First-principles data

germanium-I, N–S defect pair (N$_{\mathrm{Ge}}$–S$_{\mathrm{Ge}}$), at the measured lattice, charge +1, C3v symmetry, local vibrational mode: the only one, 2-fold degenerate / hybrid DFT (HSE06) / harmonic wavenumber (64-site cell, one k-point): 602 cm-1
otherwise H-covered Si(110), band of the rock of AsH2 bonded to Si (mixed with the bend of SiH bonded to three Si; one mode per cell) at the reacting site after the step AsH3(g) → AsH2* + H* (at two bonded surface atoms (bare Si and bare Si)), 1.3 nm² cell / DFT (PBEsol) (remark: the product may have lower forms) / harmonic wavenumber: 597 cm-1